Simulation summary

Calculations on Cd3H4O5 [P-3m1] with r²SCAN+D4 yield a mean electron mass of 0.28 electron masses.
With PBE+D3, we obtain for RbPbI2Br [P4/mmm] (at p = 2 GPa) a mean electron mass of 0.11 electron masses.
Calculations on wurtzite AlSb [P63mc] with AM05 yield a mean electron mass of 0.15 electron masses. In the lab, AlSb (F-43m) shows an electron mass of 0.29 m_e (conductivity, X minima).
Calculations on Sc5InN6 [Cmmm] (-0.75% (100) biaxial strain) with optB88-vdW yield a mean electron mass of 0.28 electron masses.
Calculations on Pb4SSe2Te [R3m] with LDA (remark: doubtful) yield a mean electron mass of 0.12 electron masses.
With optB88-vdW, we obtain for MgCdW2O8 [P2] (on the lattice of MgZnW2O8) a mean electron mass of 2.11 electron masses.
Calculations on PbMgS2 [I4/mcm] with r2SCAN yield a mean electron mass of 0.29 electron masses.
Calculations on ordered Sn0.5Si0.5O2 [C2] (at p = 4.5 GPa) with PBE+D3(BJ) yield a mean electron mass of 0.56 electron masses.
With PBE, we obtain for In3GaAl4O12 [R3] (at p = 5 GPa) a mean electron mass of 0.31 electron masses.
Calculations on Al2B2N3As [P-6m2] with r2SCAN yield a mean electron mass of 0.18 electron masses.
Calculations on O3-NaRhO2 [R-3m] (-1.5% (0001) biaxial strain) with PBEsol yield a mean electron mass of 0.79 electron masses.
Calculations on zinc-blende AlAs ((001) plane strained biaxially by +1%, remaining dimensions unchanged) with WC (remark: doubtful: the result may have an error that comes from the set-up or the analysis) yield a mean electron mass of 0.33 electron masses. Experimentally, unstrained AlAs (zincblende, F-43m) has an electron mass of 0.35 m_e (X minimum).
With PBE, we obtain for Sr2BiTaO6 [I4/m] a mean electron mass of 0.59 electron masses.
Calculations on SnSi7C8 [Cm] (+1.5% shear strain between [001] and [010]) with r2SCAN yield a mean electron mass of 0.35 electron masses.
With PBEsol, we obtain for BaPbHf2O6 [P4/mmm] (remark: doubtful) a mean electron mass of 0.84 electron masses.
Calculations on cubic CsGeI3 [Pm-3m] with PBEsol (remark: doubtful: the gap is so narrow that the bands may be inverted) yield a mean electron mass of 0.06 electron masses.
With PBE, we obtain for SnHfO2S [P4/mmm] (at 4 GPa) a mean electron mass of 0.13 electron masses.
Calculations on ordered W0.75Mo0.25Te2 [P-6m2] (-2.4% axial strain in the [11-20] direction) with PBE yield a mean electron mass of 0.49 electron masses.
With rev-vdW-DF2, we obtain for SrSnO2 [P4mm] a mean electron mass of 0.39 electron masses.
Calculations on Mg2YVO6 [Cc] with PBE (remark: doubtful) yield a mean electron mass of 5.82 electron masses.
With r2SCAN, we obtain for NaSnP [P63mc] a mean electron mass of 0.29 electron masses.
Calculations on In3BP4 [P-43m] with PBE+D3 yield a mean electron mass of 0.27 electron masses.
Calculations on NaLaTi2O6 [I-42m] with r2SCAN (remark: doubtful) yield a mean electron mass of 0.84 electron masses.
Calculations on ordered In0.5Al0.5P [R3m] (-1.2% axial strain in the [11-20] direction) with r2SCAN yield a mean electron mass of 0.36 electron masses.
With PBEsol, we obtain for ordered Sn0.25Ge0.75O2 [P2] (+2% axial strain in the [001] direction) a mean electron mass of 0.19 electron masses.
Calculations on MnO [R-3m] ((0001) plane strained biaxially by -1.5%, remaining dimensions unchanged) with r2SCAN yield a mean electron mass of 0.34 electron masses.
With vdW-DF-C09, we obtain for Al4Te2SeS [P3m1] a mean electron mass of 0.60 electron masses.
With r2SCAN, we obtain for Y2O3 [P21/m] (-0.75% (010) biaxial strain) a mean electron mass of 0.97 electron masses.
With mBJ, we obtain for RbO4Cl [F-43m] ((001) plane strained biaxially by +2.4%, remaining dimensions unchanged) a mean electron mass of 1.12 electron masses.
With mBJ, we obtain for Sr2TiSnO6 [Fm-3m] a mean electron mass of 0.49 electron masses.
With r2SCAN, we obtain for ordered Sc0.5In0.5N [C2/m] (-0.75% (001) biaxial strain) a mean electron mass of 0.47 electron masses.
Calculations on HfPbSi2O8 [Imm2] (at p = 5 GPa) with SCAN yield a mean electron mass of 0.31 electron masses.